DFT results

Lu3Pt2Ga9 (space group Imm2) | DFT (r2SCAN) | resistivity at 300 K of a square wire 8 nm wide in r2SCAN: 41.1 μΩ cm
orthorhombic Sc4GeTe3 (space group Cmmm) | r2SCAN+rVV10 | density: 5.44 g/cm³ | energy above competing phases: 13 meV/atom | cohesive energy: 4.82 eV/atom | states at Fermi level: 0.48 per eV per atom
trigonal TlFeMo2O8 (space group P-3) | r2SCAN+U | volume: 16.9 Å³/atom
tetragonal ThSbTe (space group P4/nmm) | DFT (r2SCAN) | phonon-limited resistivity at 300 K along the best direction: 19.87 μΩ cm
KGe2N3 (space group Cmc21) | HSE06, with r2SCAN's spin-orbit correction | theoretical band gap in the photodiode: 3.29 eV
monoclinic ordered ZnTe0.5S0.5 (space group Cm) | AMSET without the carriers' screening of phonons (r2SCAN's bands fitted to HSE06's, with spin-orbit coupling) | share of polar phonons in the pure crystal's scattering of holes at 600 K: 90 % | ratio of the best axis's peak power factor with holes at 600 K by AMSET to the worst axis's at that doping: 53.7 | peak power factor with holes at 600 K by AMSET along the best axis: 31.7 μW/(cm K²) | conductivity with 10¹⁹ holes per cm³ at 600 K by AMSET: 29 S/cm | mobility with 10¹⁹ holes per cm³ at 600 K by AMSET: 18 cm²/(V s)
Bi3ScS6 (space group R-3) | r2SCAN+rVV10 | formation energy: -0.83 eV/atom
Th2AsN2 (space group P-3m1) | DFT (PBEsol) | resistivity at 300 K of a square wire 8 nm wide: 142.8 μΩ cm
hexagonal ZnSc4N3 (space group P6_3/mmc) | DFT (r2SCAN) (remark: the magnetic order is undecided) | magnetic moment: 0.04 μB/atom
Sc6IrO12 (space group R-3) | DFT (r2SCAN) | shear modulus: 77 GPa | Young's modulus: 201 GPa
orthorhombic TaCuSi (space group Pnma) | Meep, on r2SCAN | wire-grid extinction ratio at 365 nm: 32.3 dB | wire-grid transmittance at 365 nm: 64 %
monoclinic Sr2YAg5S6 (space group C2/m) | DFT (r2SCAN) | shear modulus: 21 GPa | Young's modulus: 56 GPa
xenotime holmium(III) phosphate | hybrid DFT (HSE06) (remark: 4f levels left out) | theoretical least direct gap: 8.13 eV
rhombohedral Bi2SnTe4 (space group R-3m) | Boltzmann equation in r2SCAN+rVV10 | share of the lattice thermal conductivity that is tunnelling between modes at 300 K by the Boltzmann equation in r2SCAN: 13.00 % | mean width of the phonons, as a share of their frequency, in r2SCAN with dispersion forces at 300 K: 3.0 %
orthorhombic Ni2Se (space group Cmcm) | r2SCAN, from the Fermi surface | mean plasma frequency: 3.33 eV
orthorhombic AgCd2InS4 (space group Pmn2_1) | DFT (r2SCAN) | volume: 25.0 Å³/atom